Computed values

| compound | space group | system | experimental value | method | result |
|---|---|---|---|---|---|
| MgPd₃O₄ | Pm3̄n | - | - | DFT (r2SCAN) | mass density 7.34 g/cm^3; energy relative to competing phases 139 meV per atom; cohesive energy 4.21 eV per atom; DOS at EF 0.13 per eV per atom |
| Hg3ZnS4 | P-43m | - | - | DFT (r2SCAN) | volume per atom 24 Å³ per atom |
| LiTaPd₆ | P4/mmm | - | - | DFT (r2SCAN) | mass density 11.55 g/cm^3; energy relative to competing phases 21 meV per atom; cohesive energy 4.68 eV per atom; DOS at EF 0.62 per eV per atom |
| double perovskite Ba2ScNbO6 | Fm-3m | - | - | r²SCAN+rVV10 | mass density 6.09 g/cm^3; energy relative to competing phases -93 meV per atom; cohesive energy 6.73 eV per atom |
| Zn3SeS2 | P3m1 | (01-13) surface | - | r²SCAN+rVV10 | surface energy γ 0.7 J/m^2 |
| Pd₄SiSb | Pnma | - | - | DFT (r2SCAN) | G-modulus 34 GPa; elastic modulus (E) 95 GPa |
| CuCd₂InS₄ | I4̄2m | - | - | DFT (r2SCAN) | enthalpy of formation -0.7 eV per atom |
| Ti₇WAl₂₄(212) | P4/mmm | - | - | DFT (r2SCAN) | surface energy γ 1.9 J/m^2 |
| SrRu₂Ge₂(001) | I4/mmm | - | - | DFT (r2SCAN) | energy of adsorption of H₂O (r²SCAN meta-GGA) -0.81 eV; energy of adsorption of NH₃ (r²SCAN meta-GGA) -0.68 eV; E_ads(H₂O) − E_ads(NH₃) (r2SCAN) -0.123 eV |
| Föppl-structure Li₂O₂ | - | - | formation enthalpy -151.9 kcal/mol (298 K) | hybrid DFT (HSE06) | enthalpy of formation -1.4 eV per atom |
| AcNbO4 | I41/a | - | - | DFT (r2SCAN) | static dielectric constant κ 14 |
| Mo₂₆Au | Im3̄m | without spin polarization | - | DFT (r2SCAN) | enthalpy of formation 0.1 eV per atom |